DFT (PBEsol) gives a neutral germanium vacancy in GeSi11 in P-4m2, no. 115 (48-atom cell) a net spin moment of the cell of 0.048 μB and a largest spin moment on one atom of 0.003 μB.
DFT (PBEsol) gives a neutral aluminum vacancy in zincblende AlP (32-atom cell) (remark: doubtful: the moment doesn't fit the electron count, so bands are partly filled on this k-mesh) a net spin moment of the cell of 1.889 μB and a largest spin moment on one atom of 0.140 μB.
PBEsol+U gives a neutral oxygen interstitial in AlScCu2O4 in P2/m, no. 10 (32-atom cell) a net spin moment of the cell of 2 μB and a largest spin moment on one atom of 0.430 μB.
DFT-LDA predicts that an aluminum-for-germanium substitution (4-fold site) in ordered Sn1.5Ge1.5N4 in R-3m, no. 166 (1 in 6) (remark: doubtful) has a net spin moment of the cell of 0.000 μB and a largest spin moment on one atom of 0.000 μB.
hybrid DFT (HSE06) gives a neutral V-on-W antisite (site 2 of 2) in VW2NbS8 in Pmm2 (24-atom cell) a net spin moment of the cell of 4.789 μB and a largest spin moment on one atom of 1.240 μB.
DFT-LDA gives neutral hydrogen at an interstitial site in ordered Si0.5Ge0.5 in P21, no. 4 (32-atom cell) (remark: doubtful) a net spin moment of the cell of 0.000 μB and a largest spin moment on one atom of 0.000 μB.
DFT (PBEsol) predicts that a cadmium-for-aluminum substitution in AlBN2 in Pmc21, no. 26 (1 in 8) (remark: doubtful: the moment doesn't fit the electron count, so bands are partly filled on this k-mesh) has a net spin moment of the cell of 0.883 μB and a largest spin moment on one atom of 0.141 μB.
BLYP predicts that a neutral lanthanum vacancy in LaRbS2 in R-3m, no. 166 (28-atom cell) has a net spin moment of the cell of 3 μB and a largest spin moment on one atom of 0.234 μB.
DFT (PBEsol) predicts that a neutral Cr vacancy (site 2 of 4) in Cr4S3Se3 in R3 (30-atom cell) (remark: doubtful: the moment doesn't fit the electron count, so bands are partly filled on this k-mesh) has a net spin moment of the cell of 1.177 μB and a largest spin moment on one atom of 2.581 μB.
DFT (r2SCAN) predicts that Te substituting for I in a sheet of NbS2I2 (8.33% Te) has a net spin moment of the cell of 1 μB and a largest spin moment on one atom of 0.409 μB.
DFT (PBEsol) gives a lanthanum-for-strontium substitution in SnTiSrBaO6 in F-43m, no. 216 (1 in 4) (remark: doubtful: the moment doesn't fit the electron count, so bands are partly filled on this k-mesh) a net spin moment of the cell of 0.850 μB and a largest spin moment on one atom of 0.185 μB.
MS2 predicts that a tin-for-gallium substitution (site 2 of 3) in ordered Ga0.375Al0.625As in P3m1, no. 156 (1 in 9) (remark: doubtful) has a net spin moment of the cell of 0.344 μB and a largest spin moment on one atom of 0.045 μB.
revPBE gives an indium-for-lithium substitution (next to 4 Bi and 4 Li) in cubic BiLi3 (2.08% In) (remark: doubtful: the moment doesn't fit the electron count, so bands are partly filled on this k-mesh) a net spin moment of the cell of 0.731 μB and a largest spin moment on one atom of 0.090 μB.
DFT-LDA gives a neutral indium vacancy in ordered In0.25Ga0.75S in P3m1, no. 156 (32-atom cell) (remark: doubtful: the moment doesn't fit the electron count, so bands are partly filled on this k-mesh) a net spin moment of the cell of 0.778 μB and a largest spin moment on one atom of 0.145 μB.
WC predicts that a neutral Te vacancy (next to 3 Y) in Ge2Y2Te5 in P-3m1 (36-atom cell) (remark: doubtful) has a net spin moment of the cell of 0.338 μB and a largest spin moment on one atom of 0.030 μB.
DFT-LDA predicts that a neutral antimony vacancy (site 2 of 3) in ScSb3Se4Te2 in Cm, no. 8 (30-atom cell) (remark: doubtful) has a net spin moment of the cell of 0.000 μB and a largest spin moment on one atom of 0.000 μB.
DFT (PBEsol) predicts that Sb substituting for C in 3C-SiC in F-43m (1 in 27) (remark: doubtful) has a net spin moment of the cell of 0.272 μB and a largest spin moment on one atom of 0.003 μB.
revPBE predicts that neutral hydrogen at an interstitial site in Cr2InAgO8 in I-4, no. 82 (24-atom cell) (remark: doubtful: the moment doesn't fit the electron count, so bands are partly filled on this k-mesh) has a net spin moment of the cell of 0.823 μB and a largest spin moment on one atom of 0.534 μB.
DFT (r2SCAN) predicts that a neutral arsenic vacancy (site 5 of 5) in AlGa5PAs5 in Pm, no. 6 (24-atom cell) (remark: doubtful) has a net spin moment of the cell of 0.333 μB and a largest spin moment on one atom of 0.045 μB.
DFT (r2SCAN) gives a neutral sulfur vacancy in CrAuS2 in R-3m, no. 166 (32-atom cell) a net spin moment of the cell of 0.000 μB and a largest spin moment on one atom of 2.991 μB.
DFT (PBE) predicts that a niobium-for-hafnium substitution (site 1 of 2) in HfSiC2 in Cm, no. 8 (under -1.5% of biaxial strain in the (11-20) plane (on the ordered crystal's own axes), 1 in 8) has a net spin moment of the cell of 1 μB and a largest spin moment on one atom of 0.082 μB.
DFT (PBE) gives a neutral magnesium vacancy (site 2 of 2) in ZnMg5O6 in P31m, no. 157 (36-atom cell) a net spin moment of the cell of 2 μB and a largest spin moment on one atom of 0.215 μB.
DFT (PBEsol) predicts that a neutral Mn vacancy in MnO in R-3m (28-atom cell) has a net spin moment of the cell of 3 μB and a largest spin moment on one atom of 3.903 μB.
PBE+D3(BJ) predicts that a neutral Mo interstitial in WMoS4 in P-6m2 (under -3% of biaxial strain in the (0001) plane, 24-atom cell) (remark: doubtful) has a net spin moment of the cell of 0.426 μB and a largest spin moment on one atom of 0.208 μB.